Calculated properties

1. monoclinic RuIrSi₂ (ruthenium iridium silicide) (P2₁, monoclinic), constrained to the RuNiSi₂ lattice: PBE DOS within ~0.2 eV of EF 0.627 states/eV per atom
2. ZrTe₂ (zirconium telluride), 2D slab: PBEsol DOS within ~0.2 eV of EF 0.341 states/eV per atom